First-principles data

DFT-r2SCAN predicts that a complex of a Zr atom occupying a La lattice site and a H interstitial in A-type La₂O₃ (most stable geometry for each charge state) (remark: not checked against measurements) has a relaxation volume in charge state 0 of 1.5 Å3, a dE_f/dε for biaxial strain in the (001) plane, tension positive, q = 0 of 93 meV/%, a strain derivative of the defect formation energy for uniaxial stress along [100] (tensile strain positive), charge state 0, minimum over defect orientations of -3 meV/% and a dE_f/dε for uniaxial stress ∥ [100] (ε > 0 in tension, q = 0, max. over orientations) of 28 meV/%.
DFT-r2SCAN predicts that migration of the Sb interstitial in NbSi₂ [P6₂22] has a μ(Sb) in the lowest-energy state of 0 Bohr magnetons, a ΔV_rel (ground state) of 26.3 Å3, a shortest Sb–Nb interatomic distance in the most stable configuration of 2.70 Å and a shortest Sb–Si interatomic distance in the most stable configuration of 2.71 Å.
DFT-r2SCAN gives a Zn atom (bonded to 4 O; 2.98 Å from the defect) at interstitial H (charge +1; as a hydroxyl; nearest metals Zn at 2.3 Å, Zn at 2.4 Å, Zn at 2.6 Å, Zn at 2.7 Å and Zn at 2.8 Å) in amorphous In-Zn mixed oxide with a molar In-to-Zn ratio of 1:5 (remark: such values missed their lab check; a learned potential made the glass; includes a lasting rearrangement of the glass; the sign means little, as η is near 1) a ⁶⁷Zn NQCC (C_Q) of -15.2 MHz and an EFG asymmetry parameter η of 0.99.
PBEsol ΔSCF on r²SCAN+rVV10 geometries predicts that a Cl atom (in ClMoO2; bonded to Mo, and to Ga of the surface) of reacted MoO2Cl2 (split into ClMoO2 (on Ga and O) and Cl (on Ga)) on clean (010) surface of β-Ga₂O₃ (adsorbed at a surface density of 0.73 × 10¹⁴ per cm²) (remark: not checked against measurements; the surface is metastable, as it has a lower form; other products may be lower) has a Cl 2p3/2 XPS chemical shift referenced to the Cl atom bonded to Mo in the free MoO₂Cl₂ molecule of -1.57 eV.
DFT-r2SCAN gives a complex of a Hf atom occupying an Al lattice site and an O vacancy defect in theta-Al₂O₃ (most stable geometry for each charge state) (remark: the supercell may bias an open shell's anisotropy; not checked against measurements) a lowest eigenvalue of the elastic dipole tensor in charge state 0 (positive for lattice expansion) of 5.3 eV, a second-largest principal component of the elastic dipole tensor for charge state 0 (positive if the defect expands the lattice) of 7.1 eV and a largest principal value of the elastic dipole tensor in charge state 0 (positive for lattice expansion) of 13.1 eV.
rev-vdW-DF2 predicts that the reaction Ru(EtCp)(dmpd)* → Ru(cyclo[C(CH2CH3)CCHCHCH])(dmpd)* + H* on Ru(10-15) (dmpd: 2,4-dimethylpentadienyl) (remark: this method missed its lab check; the barrier may be far too high, as the path may not begin at the reactant's lowest pose; no saddle, as the path falls straight to the products) has an E_max(proposed path) − E(adsorbed reactant) of 0.38 eV and a barrier along the proposed path, relative to the gas-phase reactant of -3.74 eV.
DFT-HSE06 gives a complex of a Ti atom occupying a Hf lattice site and an O vacancy defect in ferroelectric orthorhombic HfO₂ (-2 charge state, total spin 1, O site with 4 bonds to Hf averaging 2.18 Å, approximate point group C1) (remark: the electron may be partly the host's own) a summed spin population Σρ(Hf) of 0.11 electrons, a summed spin population Σρ(O) of 0.25 electrons and a summed spin population Σρ(Ti) of 1.64 electrons.
DFT-r2SCAN gives an isolated [100] wire in vacuum, 0.96 nm in diameter, of OsAl [Pm-3m] (Al₈Os₈ per period, 16 atoms in total) (remark: this method missed its lab check on elements' work functions; partly reconstructed from the ideal cut) a work function Φ of 4.21 eV.
r²SCAN on r²SCAN+rVV10 geometries gives a freestanding ZrO₂ membrane with (001) faces and 6 cation layers, derived from the polar oIII polymorph (Pca2_1) (polar c axis, 1×2 cell, 2 OH⁻ on the P+ face and 2 H⁺ on the P− face, 2 Y_Zr + 1 V_O per 53 Å² cell, Y in the outermost cation layer of the P− face) (remark: not checked against measurements; includes a lasting rearrangement of the host; sensitive to the arrangement of H) a ΔE_vac(doped) − ΔE_vac(undoped) with ΔE_vac taken as positive minus negative polar face of -0.80 eV.
DFT-r2SCAN predicts that substitutional In on an Hf site near the amorphous HfO₂/amorphous InGaZn₄O₇ interface (at a depth of 2.6 Å in amorphous HfO₂ from interface 1, 7-fold coordinated by O) (remark: one site in one model; includes a wider rearrangement of the stack; involves a charge at which the stack's own anions bond to each other; the same calculation in HSE06 missed its lab check) has a U_eff (q = 0) of -0.13 eV.
HSE06 (partly with r²SCAN force constants) + T-matrix and Boltzmann transport gives a Gd atom occupying a Ga lattice site in ZnInGaO₄ [R3m] (ordered structural model, uncharged defect, orientation-averaged) (remark: the same calculation in r2SCAN missed its lab check; the real, disordered material conducts heat much less well) a threshold defect concentration (10% decrease in lattice thermal conductivity κ_lat, 300 K) of 3.5e+19 cm^-3 and a threshold defect concentration (50% decrease in lattice thermal conductivity κ_lat, 300 K) of 9.5e+20 cm^-3.
r²SCAN + T-matrix and Boltzmann transport gives a S atom occupying an O lattice site in rutile SnO₂ [P4₂/mnm] (charge q = 0, n_def = 1×10²⁰ cm⁻³) (remark: this method missed its lab check) an avg. phonon-defect relaxation rate 1/τ_def (f = 1.5 THz) of 0.85 ns⁻¹, an avg. phonon-defect relaxation rate 1/τ_def (f = 2 THz) of 3.9 ns⁻¹, an avg. phonon-defect relaxation rate 1/τ_def (f = 3 THz) of 72 ns⁻¹, an avg. phonon-defect relaxation rate 1/τ_def (f = 4 THz) of 49 ns⁻¹, an avg. phonon-defect relaxation rate 1/τ_def (f = 6 THz) of 56 ns⁻¹ and an avg. phonon-defect relaxation rate 1/τ_def (f = 8 THz) of 78 ns⁻¹.